DFT results

With optPBE-vdW, we obtain for trigonal Pd3Ni3Ge2Si [P31m] a N(E) within ~0.4 eV of EF of 0.305 states/eV per atom.

Calculations on the (11-20) face of hexagonal CeGa2 [P6/mmm] (4.2 Å film) with HSE06 hybrid DFT yield a theoretical electronic band gap of 0.0 eV. In the lab, bulk CeGa2 (AlB2 type, P6/mmm) shows a band gap of 0 eV (a metal, no gap).

With HSE06 hybrid DFT, we obtain for neutral antisite Zr on the Al sublattice (Zr_Al) (next to 9 Al, 4 Cu and 1 Zr) in monoclinic ZrCu5Al7 [C2] (26-atom cell, from the pure elements) (remark: doubtful: it includes the strain energy of another functional's geometry) a formation enthalpy of 0.8 eV.

With r²SCAN+rVV10, we obtain for the (100) face of tetragonal BeCN2 [I-4m2] (5.9 Å film) an ionization energy of 6.3 eV.

With r2SCAN meta-GGA, we obtain for a Re dopant on a Mg site (Re_Mg) in wolframite-type magnesium tungstate (1 in 4) an energy of substitution of 6.7 eV.

With r²SCAN+D3(BJ), we obtain for a Br dopant on a Se site (Br_Se) (site 7 of 7) in trigonal Pt3ZrTeSe7 [P3m1] (1 in 21) an energy of substitution of 0.5 eV.

With r2SCAN meta-GGA, we obtain for a Pb dopant on a Mn site (Pb_Mn) in cubic MnCo2Al [Fm-3m] (12.5% Pb) a lattice parameter a of 5.737 angstrom, a mean distance between the dopant and its 8 nearest neighbours of 2.541 angstrom and a ΔV/V (per-atom volumes) of 4.054 %.

With DFT (PBEsol), we obtain for a Tl dopant on a Mg site (Tl_Mg) in tetragonal Mg2Pt [I4/mcm] (1 in 16) a N(E) within ~0.4 eV of EF of 0.324 states/eV per atom.

With PET-OMAD-S (machine-learned potential), we obtain for Ti2TaGe2 [P4/mbm] (remark: without LO-TO splitting) a highest Γ-point phonon frequency of 318 cm-1.

Calculations on monoclinic In5GaAl2N4P4 [Pm] with r2SCAN meta-GGA yield an average Ga nearest-neighbor distance of 1.954 angstrom and an average In nearest-neighbor distance of 2.225 angstrom.

Calculations on the (11-20) surface of CoNiCu2 [P-6m2] (7.4 Å film) with HISS (remark: doubtful: the cells may be in different spin or electronic states, so their differences needn't come from the stated change) yield a N(E) within ~0.2 eV of EF of 0.299 states/eV per atom, a spin polarisation of the electronic states near the Fermi level of -14.37 % and a highest spin magnetic moment among all atomic sites of 2.016 μB.

Calculations on the (001) surface of Y2PtSi [P21/m] (21.9 Å film) with r2SCAN meta-GGA yield a N(E) within ~0.2 eV of EF of 0.346 states/eV per atom.

Calculations on a Ta dopant on a Hf site (Ta_Hf) in a sheet of HfSn2Se6 (1 in 4) with DFT-LDA (remark: doubtful) yield an E_vac − EF of 6.0 eV.

Calculations on a (001) film of IrGeSe (about 14 Å thick (on the ordered crystal's own axes), with S for the outermost Se) with DFT (PBEsol) yield a N(E) within ~0.2 eV of EF of 0.240 states/eV per atom.

Calculations on Fe substituting for Co in NbIrCo2 [P4/mmm] (1 in 16) with r2SCAN meta-GGA (remark: doubtful) yield a net magnetic moment of the simulation cell (spin only) of 14.61 μB.

With HSEsol, we obtain for the (11-20) face of hexagonal Ti2VC [P6_3/mmc] (5.9 Å film) an E_vac − EF of 3.3 eV.

With r2SCAN meta-GGA, we obtain for a neutral Pd-on-Br antisite in K5PdO2Br [P4/mmm] (36-atom cell) a theoretical largest energy gap near the Fermi level of 0.795 eV and a theoretical energy separation between the highest filled and lowest empty states of 0.000 eV.

With r2SCAN meta-GGA, we obtain for neutral antisite Cd on the Te sublattice (Cd_Te) (next to 6 Pb) in triclinic Pb5CdSe3Te3 [P1] (24-atom cell, from the pure elements) a formation enthalpy of 2.5 eV.

Calculations on a Br dopant on a Cl site (Br_Cl) in cubic Fr2AgInCl6 [Fm-3m] (1 in 24) with optB88-vdW (remark: doubtful: it includes the strain energy of another functional's geometry) yield an energy of substitution of 0.3 eV.

Calculations on trigonal SnSb11 [P3m1] with DFT (PBEsol) yield a N(E) within ~0.4 eV of EF of 0.308 states/eV per atom.

Calculations on As substituting for S (site 2 of 2) in SeS [P212121] (1 in 16) with rVV10 yield an energy of substitution of 0.6 eV.

Calculations on the (100) face of tetragonal BaGa3Al [I4mm] (11.4 Å film) with DFT (PBEsol) (remark: doubtful) yield a N(E) within ~0.2 eV of EF of 0.477 states/eV per atom.

With SG4, we obtain for the (11-20) face of trigonal BaCuTeO6 [P312] (10.3 Å film) an E_vac − E_CBM of 6.5 eV.

Calculations on tetragonal Ta5WPt2 [P-4m2] with PET-OMAD-S (machine-learned potential) yield a formation energy from the elements of -0.4 eV/atom.